First-principles data

Compound	Case	Theory	Remark	Isotropic ²⁷Al HFCC [MHz]	²⁷Al anisotropic hyperfine constant b (A∥ = a + 2b) [MHz]
α-Al2O3	Cl_O-Ge_Al associate, charge -1, spin 1/2, about C1 symmetry, nucleus: Al with 6 O at 1.87 to 2.06 Å, 2.82 Å from the atom with the most spin	r2SCAN on HSE06 geometries	the isotropic part lacks core polarization	47.6	5.74
AlN	O_N-Ti_Al associate, charge +1, spin 1/2, about Cs symmetry, nucleus: Al with 4 N at 1.87 to 1.91 Å, 2.98 Å from the atom with the most spin, mean of 2 alike	r2SCAN on HSE06 geometries	the isotropic part lacks core polarization	3.70	0.67